Computed values

Q: What does r2SCAN give for an O atom (bonded to 3 Ga; 2.77 Å from the defect) (the lower in coupling of 2 such) at interstitial H (charge -1; as H on metal; nearest metals Ga at 1.6 Å, Ga at 2.5 Å, Ga at 3.0 Å, Ga at 3.2 Å and Ga at 3.3 Å) in amorphous Ga2O3 (remark: such values missed their lab check; a learned potential made the glass; usually not the lowest form at this charge; includes a lasting rearrangement of the glass)?
A: The quadrupole coupling C_Q of ¹⁷O is 6.38 MHz and the field-gradient asymmetry η is 0.55.

Task: estimate the r2SCAN on HSE06 geometries result for Sn on Hf's site next to Ta on Hf's site in monoclinic HfO2 (P21/c) (charge 0, spin 1/2, about C1 symmetry, nucleus: O with 2 Hf at 2.02 to 2.10 Å and 1 Sn at 2.08 Å, 2.08 Å from the atom with the most spin) (remark: this charge is never the stable one).
Answer: quadrupole coupling eQVzz/h of ¹⁷O -2.89 MHz and net spin on the atom (in its Voronoi cell) 0.059 electrons

Q: What does r2SCAN give for a Zn atom (bonded to 4 O; 3.55 Å from the defect) at interstitial H (charge -1; as H on metal; nearest metals Zn at 1.7 Å, In at 1.9 Å, Zn at 2.2 Å, Zn at 3.3 Å and In at 3.5 Å) in amorphous In-Ga-Zn oxide (In:Ga:Zn = 5:1:6) (remark: not checked against measurements; a learned potential made the glass; usually not the lowest form at this charge; without the cell's charged background, about 0.2 eV higher per unit of positive charge; with the core hole its sign may differ)?
A: The initial-state Zn 1s binding-energy shift (relative to its element's mean in the defect-free film) is -0.24 eV and the initial-state Zn 1s binding-energy shift (relative to the same atom without the defect) is -0.20 eV.

Q: What does r2SCAN + T-matrix and Boltzmann transport give for Pt_In in cubic diindium trioxide (S6 In site, +2 charge, spin-polarized with 1 unpaired electron(s), phonon–carrier scattering neglected, defect density 1e20 cm⁻³) (remark: this method missed its lab check on dopants that give free carriers; the defect's scattering is probably a little low; leaves out scattering by the defect's spin or reorientation; sensitive to a small gap between the defect's levels)?
A: The lattice thermal conductivity at 300 K (with only the defect's force-constant change) is 12.4 W/(m K).